- TiW$_2$C$_2$ [Immm]: DFT-PBEsol formation energy from the elements -0.38 eV per atom
- Zr$_3$Te [P4/mmm]: r2SCAN+rVV10 formation energy from the elements 0.19 eV per atom
- HfTiMnNi [P4mm]: MS-PBEl formation energy from the elements -0.37 eV per atom
- AgAuCuVTe$_4$ [P222]: DFT (LDA) formation energy from the elements -0.15 eV per atom
- Hf$_2$Ti$_2$CN$_3$ [P$\bar{3}$m1]: hybrid DFT (HSE06) formation energy from the elements -1.43 eV per atom
- SrS$_2$ [Immm]: r2SCAN+D3(BJ) formation energy from the elements -1.68 eV per atom
- Li$_3$Cl$_2$At [Imm2]: DFT (r2SCAN) formation energy from the elements -1.82 eV per atom
- RhPtAl$_2$ [Fm$\bar{3}$m]: DFT-PBEsol formation energy from the elements -0.99 eV per atom